Computed values

Task: estimate the binary-encounter-Bethe (BEB) theory on Hartree-Fock orbitals with an ωB97M-V threshold result for gaseous CN (name: cyano radical) (remark: not checked against measurements).
Answer: total electron-impact ionization cross section Q_ion(15 eV) 0.0664 Å², total electron-impact ionization cross section Q_ion(20 eV) 0.688 Å², total electron-impact ionization cross section Q_ion(30 eV) 1.72 Å², total electron-impact ionization cross section Q_ion(50 eV) 2.66 Å², total electron-impact ionization cross section Q_ion(70 eV) 2.95 Å² and total electron-impact ionization cross section Q_ion(100 eV) 2.98 Å²

Task: estimate the binary-encounter-Bethe (BEB) theory on Hartree-Fock orbitals with an ωB97M-V threshold result for gaseous ZrF2Cl2 (name: dichlorodifluorozirconium) (remark: not checked against measurements; Hartree-Fock's electronic state may differ from DFT's).
Answer: total electron-impact ionization cross section Q_ion(15 eV) 0.612 Å², total electron-impact ionization cross section Q_ion(20 eV) 2.81 Å², total electron-impact ionization cross section Q_ion(30 eV) 6.34 Å², total electron-impact ionization cross section Q_ion(50 eV) 9.54 Å², total electron-impact ionization cross section Q_ion(70 eV) 10.5 Å² and total electron-impact ionization cross section Q_ion(100 eV) 10.6 Å²

Task: estimate the binary-encounter-Bethe (BEB) theory on Hartree-Fock orbitals with an ωB97M-V threshold result for gaseous AlOCl2 (name: dichlorooxoaluminium) (remark: not checked against measurements).
Answer: total electron-impact ionization cross section Q_ion(15 eV) 0.660 Å², total electron-impact ionization cross section Q_ion(20 eV) 2.92 Å², total electron-impact ionization cross section Q_ion(30 eV) 6.05 Å², total electron-impact ionization cross section Q_ion(50 eV) 8.71 Å², total electron-impact ionization cross section Q_ion(70 eV) 9.31 Å² and total electron-impact ionization cross section Q_ion(100 eV) 9.10 Å²

Q: What does binary-encounter-Bethe (BEB) theory on Hartree-Fock orbitals with an ωB97M-V threshold give for gaseous HfF4(NCMe) (name: (acetonitrile)tetrafluorohafnium) (remark: not checked against measurements; its ionization threshold is unsure; Hartree-Fock's electronic state may differ from DFT's)?
A: The total electron-impact ionization cross section Q_ion(15 eV) is 0.192 Å², the total electron-impact ionization cross section Q_ion(20 eV) is 1.72 Å², the total electron-impact ionization cross section Q_ion(30 eV) is 5.69 Å², the total electron-impact ionization cross section Q_ion(50 eV) is 9.85 Å², the total electron-impact ionization cross section Q_ion(70 eV) is 11.6 Å² and the total electron-impact ionization cross section Q_ion(100 eV) is 12.3 Å².

Q: What does binary-encounter-Bethe (BEB) theory on Hartree-Fock orbitals with an ωB97M-V threshold give for gaseous [MgF2]2 (name: magnesium difluoride dimer) (remark: not checked against measurements; its ionization threshold is unsure)?
A: The total electron-impact ionization cross section Q_ion(15 eV) is 0.300 Å², the total electron-impact ionization cross section Q_ion(20 eV) is 1.43 Å², the total electron-impact ionization cross section Q_ion(30 eV) is 3.90 Å², the total electron-impact ionization cross section Q_ion(50 eV) is 6.42 Å², the total electron-impact ionization cross section Q_ion(70 eV) is 7.47 Å² and the total electron-impact ionization cross section Q_ion(100 eV) is 7.91 Å².

Q: What does binary-encounter-Bethe (BEB) theory on Hartree-Fock orbitals with an ωB97M-V threshold give for gaseous NH2 (name: amino radical) (remark: not checked against measurements)?
A: The total electron-impact ionization cross section Q_ion(15 eV) is 0.160 Å², the total electron-impact ionization cross section Q_ion(20 eV) is 0.653 Å², the total electron-impact ionization cross section Q_ion(30 eV) is 1.46 Å², the total electron-impact ionization cross section Q_ion(50 eV) is 2.23 Å², the total electron-impact ionization cross section Q_ion(70 eV) is 2.46 Å² and the total electron-impact ionization cross section Q_ion(100 eV) is 2.46 Å².

Q: What does binary-encounter-Bethe (BEB) theory on Hartree-Fock orbitals with an ωB97M-V threshold give for gaseous ZrF2(OH)2 (name: difluorodihydroxozirconium) (remark: not checked against measurements; Hartree-Fock's electronic state may differ from DFT's)?
A: The total electron-impact ionization cross section Q_ion(15 eV) is 0.236 Å², the total electron-impact ionization cross section Q_ion(20 eV) is 1.49 Å², the total electron-impact ionization cross section Q_ion(30 eV) is 4.19 Å², the total electron-impact ionization cross section Q_ion(50 eV) is 6.97 Å², the total electron-impact ionization cross section Q_ion(70 eV) is 8.18 Å² and the total electron-impact ionization cross section Q_ion(100 eV) is 8.71 Å².

Task: estimate the binary-encounter-Bethe (BEB) theory on Hartree-Fock orbitals with an ωB97M-V threshold result for gaseous HfF4(OH2) (name: aquatetrafluorohafnium) (remark: not checked against measurements; its ionization threshold is unsure; Hartree-Fock's electronic state may differ from DFT's).
Answer: total electron-impact ionization cross section Q_ion(15 eV) 0.0409 Å², total electron-impact ionization cross section Q_ion(20 eV) 0.868 Å², total electron-impact ionization cross section Q_ion(30 eV) 3.62 Å², total electron-impact ionization cross section Q_ion(50 eV) 6.68 Å², total electron-impact ionization cross section Q_ion(70 eV) 8.13 Å² and total electron-impact ionization cross section Q_ion(100 eV) 8.89 Å²